Calculated properties

At the rev-vdW-DF2 level, the surface step CH$_2$C(O)CHC(CH$_2$)O* + O* → CH$_2$C(O)CHC(CH)O* + OH* on the (100) face of iridium (remark: not checked against measurements) shows a reaction energy (each species adsorbed separately) of -0.10 eV.
According to RPBE//r2SCAN+rVV10, the etch step (*N)2SiF2 + HCl(g) → (*N)SiClF2 + *NH (HCl breaking the Si-N back bond; once the site has reacted with 1 HF; the site also has a dative bond to *NH2) on β-Si$_3$N$_4$(0001) with F and NH coverages of 6.0 and 6.0 nm⁻² (1.50 nm² cell) (remark: not checked against measurements; other bonds change too) has a reaction energy (from the separated reactants to the product) of -1.06 eV and a reaction energy (from the separated reactants to the product, at the best site found) of -0.98 eV.
At the RPBE//r2SCAN+rVV10 level, the reaction Cl* + H* → HCl(g) (recombinative desorption) at neighbouring atoms of two dimers in one row (Ge-Cl and Ge-H) on otherwise clean Ge(001)-2×1 with one Ga atom at the other end of the first atom's dimer (2.56 nm² cell) (remark: not checked against measurements) shows a reaction energy (to the separated products) of 1.22 eV, a reaction energy (to the adsorbed products, before desorption) of 1.51 eV and a desorption energy of the gaseous product of -0.28 eV.
According to RPBE//r2SCAN+rVV10, the etch step (*Si)2(*SiBr)SiBr + F(g) → (*Si)2SiBrF + *SiBr• (F• breaking the Si-Si dimer bond) on silicon (100)-(2×1) with a single bromine on each dimer atom (1.18 nm² cell) (remark: not checked against measurements; other bonds change too) has a reaction energy (from the separated reactants to the product) of -2.55 eV.
At the rev-vdW-DF2//r2SCAN+rVV10 level, the etch step (*Br)(*OH)GaBr2 → the surface without it + GaBr3(g) (GaBr3 leaving; once the site has reacted with 3 HBr) on adsorbate-free amorphous InGaZnO$_4$ (at the Ga that starts bonded to O at 1.93, Br at 2.28, Br at 2.28 and Br at 2.39 Å, whose 1.93 Å bond breaks, 1.16 nm² cell) (remark: not checked against measurements; it's only for a move to another site; one patch of a glass that a learned potential made) shows a reaction energy (to the adsorbed products, before desorption) of 0.08 eV.
At the optB88-vdW//rev-vdW-DF2 level, CH$_3$OH* → CH$_2$OH* + H* on Rh(211) precovered with 2.8 CH$_2$CHCH$_2$/nm² (1.07 nm² cell) (remark: not checked against measurements) shows a reaction energy (each species adsorbed separately) of 0.07 eV.
According to optB88-vdW//rev-vdW-DF2, AlH(CH$_3$)$_2$* → Al(CH$_3$)$_2$* + H* on Al/Ni-terminated NiAl(110) with 3.0 (EtCp) per nm² already adsorbed (1.64 nm² cell) (remark: this method puts whole depositions too far uphill) has a reaction energy (each species adsorbed separately) of 0.17 eV.
According to r2SCAN+rVV10, the reaction SH* → S* + H* (decomposition of an adsorbed fragment; the group's H moves to a surface Ge atom that is bonded to its site, and its S atom bonds to a surface Ge atom that is two bonds from its site) at neighbouring atoms of two dimers in one row (Ge-SH and Ge-H) on otherwise bare Ge(001)-(2×1) (2.56 nm² cell) (remark: not checked against measurements; a state with two lone dangling bonds may have a lower, spin-polarized form) has a reaction energy of 0.28 eV.
According to rev-vdW-DF2, the bond-breaking step that turns adsorbed CH$_2$CH into adsorbed C$_2$H$_2$ plus hydrogen adatom on Si/Ti-terminated Ti$_5$Si$_3$(0001) (remark: not checked against measurements; the program warned about an electronic state) has a reaction energy (each species adsorbed separately) of -1.89 eV.
At the rev-vdW-DF2 level, the reaction TaCp(NH)* → Ta(NH)* + (Cp)* on N-terminated ε-TaN(10-11) (remark: this method puts whole depositions too far uphill) shows a reaction energy (each species adsorbed separately) of 0.83 eV.
At the r2SCAN+rVV10 level, the reaction Si-N + HBr → Si-Br + H-N of one molecule with one Si-N bond in amorphous SiOCN with 11% H (modelled as Si40O40N18C10H14) (at one 1.69 Å bond picked for a low transition state, with the attacked Si bonded to 2 O and 2 N, and the leaving N to 1 H and 2 Si at angles of 117° and 135° to the bond) (remark: this method missed its lab check on reaction energies; the glass is a bond-switching model; the attacked bond doesn't fully break) shows a reaction energy (from the free gas and the empty glass, negative if favourable) of -0.46 eV.
According to optB88-vdW//rev-vdW-DF2, the reaction Ru(acac)2* → Ru(acac)* + acac* on Al/Ru-terminated RuAl(110) (acac: acetylacetonate) (remark: this method puts whole depositions too far uphill) has a reaction energy (each species adsorbed separately) of -0.27 eV.
According to rev-vdW-DF2, the reaction Co(CH2CHCH)* → Co* + CH2CHCH* on Co/Si-terminated CoSi2(110) (remark: this method puts whole depositions too far uphill) has a reaction energy (each species adsorbed separately) of -0.74 eV.
According to rev-vdW-DF2, the elementary step CH$_2$NH$_2$* + * → CH$_2$* + NH$_2$* on Pt(111) (remark: not checked against measurements) has a reaction energy (each species adsorbed separately) of 0.57 eV.
At the r2SCAN on r2SCAN+rVV10 geometries level, the reaction Si-H + HBr → Si-Br + H2 of one molecule with one Si-H bond in a-Si:H supercell of composition H$_{12}$Si$_{108}$ (hydrogen atomic fraction 10%) (mean over 3 typical bonds) (remark: the same calculation in r2SCAN+rVV10 missed its lab check on reaction energies; a learned potential made the glass; some cells of the glass have a lower form) shows a reaction energy (from the free gas and the empty glass, with the by-product removed to the gas, negative if favourable) of 0.02 eV.
According to HSE06-D3(BJ)//r2SCAN+rVV10, the etch step *ZnF2 + HCl(g) → *ZnF2-Cl + H (on 1 F), where Cl is shared with Zn (HCl splitting its H-Cl bond) on fluorinated wurtzite ZnO(0001) with 5.6 bridging F per nm² (1.08 nm² cell) (remark: not checked against measurements; other bonds change too; the polar slab has an unscreened field; the product isn't quite the equation's) has a reaction energy (from the separated reactants to the product) of -1.21 eV.